Simulation summary

Compound	Symmetry	Case	Functional	Remark	Result
clean Ir(111) surface after uptake of 15.7 Cl atoms/nm²	-	0.76 nm² supercell	r²SCAN+rVV10	a rebuilt layer, which a real surface needn't reach	initial mean Bader charge of surface Ir later bonded to 1 added Cl -0.07 e; mean atoms-in-molecules (AIM) Bader charge after the modification for surface Ir having 1 added Cl in its coordination shell 0.14 e; mean Ir–Ir back-bond length before modification, for back bonds that stay intact, surface Ir bonded to 1 of the added Cl 2.697 Å; average length of the unbroken Ir–Ir back bonds after surface modification, for surface Ir atoms with 1 added Cl attached 2.688 Å
SiO$_2$ on the {0001} faces of 4H-SiC	-	C atom (bonded to 4 Si at 1.79 to 1.86 Å; 2.7 Å from the defect's centre; 1.6 Å into the 4H-SiC from the interface at the Si face (0001) of 4H-SiC) at interstitial H (charge 0; spin moment 1 μB; 0.6 Å into the amorphous SiO2 from the interface at the Si face (0001) of 4H-SiC) in a stack	PBEsol ΔSCF on HSE06 geometries	atoms' shifts narrowly missed their lab check; one small model of the interface	C 1s binding-energy shift excluding final-state screening, vs. the same atom with no defect 0.68 eV; final-state contribution to the C 1s core-level shift relative to the same atom without the defect -0.07 eV
amorphous In-Zn oxide (In:Zn = 1:2)	-	O atom (neighbours Zn at 2.00 Å (which has 4 O), Zn at 2.04 Å (5 O), In at 2.10 Å (4 O), In at 2.24 Å (6 O); H at 2.29 Å; 2.29 Å from the defect) at an O vacancy holding two H (charge +1; as two H on metals; the missing O was bonded to 2 In and 2 Zn; nearest metals Zn at 1.9 Å, In at 2.1 Å, In at 2.3 Å, Zn at 3.0 Å and Zn at 3.4 Å)	DFT (r2SCAN)	a learned potential made the glass; this form is never the stable one in HSE06	A$_{iso}$(¹⁷O) -38.4 MHz; ¹⁷O hyperfine coupling A$_{xx}$ (smallest-magnitude principal value) -19.0 MHz; intermediate-magnitude principal value of the ¹⁷O hyperfine tensor -19.4 MHz; largest-magnitude ¹⁷O A-tensor principal component -76.9 MHz
gas-phase reaction TiCp(OMe)3 + H2 → TiCpH(OMe)2 + MeOH	-	-	ωB97M-V//PBE0-D3(BJ)	not checked against measurements	single-step enthalpy barrier at 298 K from separated reactants 145.2 kJ/mol; one-step free-energy barrier at T = 298 K and p = 1 bar, measured from the isolated reactants 185 kJ/mol; one-step free-energy barrier at T = 500 K and p = 1 bar, measured from the isolated reactants 211 kJ/mol; one-step free-energy barrier at T = 700 K and p = 1 bar, measured from the isolated reactants 238 kJ/mol
diamond-cubic Ge	Fd$\bar{3}$m, No. 227	C$_\text{i}$ center, q = +1, S = 1/2, no scattering by free electrons or holes	HSE06 (partly with r²SCAN force constants) + T-matrix and Boltzmann transport	the same calculation in r2SCAN missed its lab check on dopants that give free carriers; leaves out scattering by the defect's spin or reorientation; rough, as its electronic state depends on the k-points	n$_{defect}$ for a 10% reduction in κ$_L$ at 300 K 8e+18 cm⁻³; n$_{defect}$ for a 50% reduction in κ$_L$ at 300 K 1.5e+20 cm⁻³
pristine monoclinic HfO$_2$(001)	-	etch step *Hf + *OH + HBr(g) → *Hf-Br + H2O(g) (HBr turning OH into H2O; once the site has reacted with 1 HBr), 1.06 nm² supercell	rev-vdW-DF2//r²SCAN+rVV10	not checked against measurements; the reference surface relaxed to a lower form; the surface is metastable, as it has a lower form	adsorption energy before reaction (negative if bound) -0.55 eV; reaction energy at infinite separation of both reactants and products -0.11 eV; reaction energy with products still adsorbed, relative to the separated reactants -0.49 eV; reaction energy of the product desorption step 0.38 eV
Al	Fm$\bar{3}$m, No. 225	F$_\text{i}$ center, P_F$_2$ = 1 bar, solid solution only, compounds not considered	DFT (r2SCAN)	not checked against measurements; beyond the dilute limit, so only a formal value	common logarithm of the equilibrium F-to-host atom ratio in solid solution at 100 °C 25.3; common logarithm of the equilibrium F-to-host atom ratio in solid solution at 400 °C 12.4; common logarithm of the equilibrium F-to-host atom ratio in solid solution at 800 °C 6.6
amorphous In-Ga-Zn oxide (In:Ga:Zn = 2:2:1)	-	O atom (bonded to 2 In and 1 Ga; 3.88 Å from the defect) at interstitial H (charge -1; as a hydroxyl; nearest metals Zn at 2.4 Å, Ga at 2.5 Å, In at 2.5 Å, In at 3.0 Å and Ga at 3.2 Å)	LAK on r²SCAN geometries	such values missed their lab check; a learned potential made the glass; it may ionize in a larger cell; metals trap two of the electrons, and in HSE06 such forms are almost never as stable as charge +1	oxygen-17 quadrupolar coupling C_Q 4.38 MHz
Rh$_7$Mg$_4$P$_6$	Im$\bar{3}$m, No. 229	crystal structure from r2SCAN	PBEsol + Boltzmann transport with a constant mean free path	not checked against measurements	[ρ(B) − ρ(0)]/ρ(0) (orbital, B ⊥ J, mean of three axes, Bλ = 100 T nm) 1.6 %; [ρ(B) − ρ(0)]/ρ(0) (orbital, B ⊥ J, mean of three axes, Bλ = 1000 T nm) 31 %; longitudinal orbital magnetoresistance Δρ/ρ at Bℓ = 100 T nm, averaged over three axes 0.69 %; longitudinal orbital magnetoresistance Δρ/ρ at Bℓ = 1000 T nm, averaged over three axes 14 %
Rh(111) (clean surface)	-	S atom (in OS; bonded to O, and to 3 Rh of the surface) of reacted SOCl2 (split into OS (on Rh) and 2 × Cl (on Rh)), θ = 1.01 nm⁻²	r²SCAN ΔSCF on r²SCAN+rVV10 geometries	other products may be lower	E$_B$(S 2p3/2) (E$_F$ = 0, calibrated to one experimental line) 163.92 eV
MoOCl$_4$ on clean RuO$_2$(110)	-	coverage 0.85 per nm², reacted: split into MoOCl3 (on O and Ru) and Cl (on Ru), 1 Mo-Cl bond opened	vdW-DF2	the same calculation in r2SCAN+rVV10 missed its lab check; other products may be lower	reactive adsorption energy relative to the gas-phase molecule (negative = exothermic) -2.95 eV
OH-covered Cu$_2$O(100) (5.6 bridging OH per nm²), a model for native Cu oxide	-	reaction Ru(cymene)(chd) → C16H21Ru* + H* (by C-H scission; Ru(cymene)(chd) = (1,3-cyclohexadiene)(p-cymene)ruthenium), 10 Pa gas pressure, 1.43 nm² cell	transition-state theory on optB88-vdW//r²SCAN+rVV10	r2SCAN+rVV10 missed its lab check on sticking probabilities; a by-product's leaving isn't counted; a lower path may exist; crowded by its periodic images; the product can fall back, so it assumes a further step that takes 1 s; with estimated vibrations	log10(r$_{net}$ / s⁻¹) per site at 150 °C, competing reactions neglected -19.6; log10(r$_{net}$ / s⁻¹) per site at 250 °C, competing reactions neglected -18.4; log10(r$_{net}$ / s⁻¹) per site at 350 °C, competing reactions neglected -18.1; log10(r$_{net}$ / s⁻¹) per site at 450 °C, competing reactions neglected -17.9